Computed values

When TlAg2AsCl6 (space group R3, rhombohedral) is calculated with r2SCAN+rVV10, the hole effective mass mh* in the (001) plane is 2.2 m₀ and the mh* along c is 1.7 m₀. We ran r2SCAN+rVV10 on Rb2CeAcS4 (space group P2/m, monoclinic) and found that its VBM offset between the two spin channels is 1.97 eV and its opposite-spin CBM relative to the overall CBM is 0.14 eV. When PtRhTe4 (space group P2/m, monoclinic) is calculated with r2SCAN+rVV10, the CIELAB lightness is 81, the colour parameter a* is -1, the CIELAB b* is -1 and the CIELAB chroma C* is 2. When AcCmZr2O7 (space group Imma) is calculated with HSE06 hybrid DFT, the calculated band gap is 4.8 eV. When C12H19Cl3N2O (space group P1, triclinic) is calculated with r2SCAN+rVV10 shifted to the HSE06 gap, the refractive index at 589 nm at 27° to the c axis is 1.59, the refractive index at 589 nm for light polarized at 35° to a is 1.81 and the principal refractive index at 589 nm (34° from b) is 1.82. When Y2CuGa2 (space group P4/mbm, tetragonal) is calculated with r2SCAN meta-GGA, the imaginary part of the interband dielectric function at 3 eV is 9.9 and the imaginary part of the interband dielectric function at 5 eV is 8.3. We ran HSE06 hybrid DFT on Ba2CeUO6 (space group I4/m, tetragonal) and found that its largest sphere-integrated Ce moment magnitude is 0.93 μ_B and its largest sphere-integrated U moment magnitude is 0.88 μ_B. We ran r2SCAN meta-GGA on Mg2CrRh9 (space group P4/mmm, tetragonal) and found that its average volume per atom is 14 Å³/atom. When Co2TaIn (space group Fm-3m, cubic) is calculated with r2SCAN+SOC, the orbital moment per Co atom (M ∥ a) is 0.055 μ_B and the orbital moment per Ta atom (M ∥ a) is 0.002 μ_B. When BaPd3In (space group Imma) is calculated with r2SCAN meta-GGA (remark: metallic, and in good metals electrons carry most of the heat), the bulk modulus divided by modulus of rigidity is 2.37, the compressional wave velocity is 3.57 km s⁻¹, the transverse sound velocity is 1.86 km s⁻¹, the Debye velocity is 2.08 km s⁻¹, the θ_Debye is 215 K and the minimum lattice contribution to the thermal conductivity is 0.49 W m⁻¹ K⁻¹. When BaYBO4 (space group P21/m) is calculated with r2SCAN meta-GGA, the calculated Eg^dir is 5.23 eV. We ran r2SCAN meta-GGA on YPd2Zn9 (space group I41/amd, tetragonal) and found that its ρλ figure of merit along the worst transport axis is 19.1 ×10⁻¹⁶ Ω m². When Sr2MgAg3Sn4 (space group P-4m2) is calculated with r2SCAN meta-GGA (remark: metallic, and in good metals electrons carry most of the heat), the bulk modulus divided by modulus of rigidity is 2.73, the compressional wave velocity is 3.52 km s⁻¹, the transverse sound velocity is 1.75 km s⁻¹, the Debye velocity is 1.96 km s⁻¹, the θ_Debye is 197 K and the minimum lattice contribution to the thermal conductivity is 0.45 W m⁻¹ K⁻¹. We ran r2SCAN+U+rVV10 on Ni2Ge(BO3)2 (space group R-3, rhombohedral) and found that its closest B–O contact distance is 1.39 Å, its closest Ni–O contact distance is 2.04 Å and its closest Ge–O contact distance is 2.32 Å. When Ba2GeIr3O12 (space group R-3m) is calculated with HSE06 hybrid DFT, the largest sphere-integrated Ir moment magnitude is 0.69 μ_B and the largest sphere-integrated O moment magnitude is 0.21 μ_B. We ran r2SCAN meta-GGA on ScWCr4 (space group F-43m, cubic) and found that its principal EFG component Vzz at the Sc site is 0.00 ×10²¹ V/m², its principal EFG component Vzz at the W site is 0.00 ×10²¹ V/m², its principal EFG component Vzz at the Cr site is -2.13 ×10²¹ V/m², its EFG asymmetry parameter η at the Cr site is 0.00, its Cr quadrupolar coupling constant CQ (absolute value) is 7.72 MHz and its Cr NQR frequency ν_NQR (highest line) is 3.86 MHz.